Computed values

substrate-free ZrO2 film with a thickness of 6 cation layers, cut parallel to the (111) plane of the polar Pca21 crystal, polar axis c, with 1 × (OH⁻ added on the positive face and H⁺ added on the negative face), doped with 2 Y for Zr and 1 O vacancy per 46 Å² cell, dopants in the middle layers; r²SCAN on r²SCAN+rVV10 geometries (remark: not checked against measurements); solution energy (taking up bixbyite Y2O3 and giving off monoclinic ZrO2) 0.232 eV per Y
substrate-free Hf0.5Zr0.5O2 film with a thickness of 6 cation layers, cut parallel to the (100) plane of the polar Pca21 crystal, polar axis c, Hf and Zr in alternate planes, 1×2 cell, bare, doped with 1 Y for Hf and 1 interstitial H per 51 Å² cell, dopants in the outermost cation layer at the face with the lower vacuum level before doping; r²SCAN+rVV10 (remark: not checked against measurements; the doped film is only metastable); solution energy (taking up bixbyite Y2O3 and H2O and giving off monoclinic HfO2) -1.503 eV per Y; change on doping in the vacuum-level step (face with the higher vacuum level before doping minus face with the lower vacuum level before doping) 1.24 eV